Computed values

HfZrO$_{4}$ (P-1), Ti-for-Hf substitution, alloy with ordered site occupancies, growth conditions best suited to forming the defect, μ_Ti − μ_Ti(elemental) = -7.8 eV, μ_Hf − μ_Hf(elemental) = -9.21 eV by r2SCAN with HSE06 band edges (remark: not checked against measurements) → formation energy (charge 0, Fermi level at VBM) 0.46 eV, formation energy (charge -1, Fermi level at VBM) 4.45 eV, formation energy (charge -2, Fermi level at VBM) 9.38 eV, ΔH$_{f}$ (E$_{F}$ = E$_{VBM}$ + E$_{g}$/2) 0.46 eV
InSb-I, Si-for-In substitution, dopant-favourable growth limit, (Δμ_Si, Δμ_In) = (0, -0.41) eV with respect to the elements by r2SCAN+rVV10 with HSE06 band edges + a hydrogenic model with r2SCAN's band mass (remark: an unsure finite-size correction; not checked against measurements) → formation energy (charge 0, Fermi level at VBM) 0.78 eV
baddeleyite-type HfO$_{2}$, P in an interstitial position, at the chemical-potential limit giving the lowest formation energy, Δμ(P) = 0 eV (elemental reference) by r2SCAN with HSE06 band edges (remark: a lower state may be missing; not checked against measurements) → formation energy (charge +3, Fermi level at VBM) -5.70 eV, formation energy (charge +2, Fermi level at VBM) -1.22 eV, formation energy (charge +1, Fermi level at VBM) 1.34 eV, formation energy (charge 0, Fermi level at VBM) 6.24 eV, formation energy (charge -1, Fermi level at VBM) 9.47 eV, formation energy (charge -2, Fermi level at VBM) 14.29 eV
α-SnO, Au-for-Sn substitution, dopant-favourable growth limit, (Δμ_Au, Δμ_Sn) = (-0.32, 0) eV with respect to the elements by r2SCAN+rVV10 with HSE06 band edges + a hydrogenic model with r2SCAN's band mass (remark: an unsure finite-size correction; not converged with the cell's size; not checked against measurements) → formation energy (charge 0, Fermi level at VBM) 2.96 eV